Computed values

At the DFT (LDA) level, pyrochlore Cd₂Re₂O₇ shows a Re spin magnetic moment m_s of 0.07 μB.